Computed values

crystal; space group; system; method; result
BeCdHgS3; P3m1; neutral S vacancy (next to 3 Cd and 1 Hg), 24-atom cell; HSE06; "computed max. energy gap near EF 2.157 eV; computed E_gap (HOMO-LUMO) 2.157 eV"
tetragonal titanium disulphide; I4_1/amd; Nb atom occupying a Ti lattice site, 1 in 8; GFN1-xTB (tight binding); computed E_gap (HOMO-LUMO) 0.000 eV
monoclinic In4Sn5; C2/m; (010) surface, 4.8 Å film; r2SCAN+SOC; work function φ 4.42 eV
Y4As3Sb; Cmmm; -; optB88-vdW; density of states within about 0.4 eV of the Fermi energy 0.131 states/eV per atom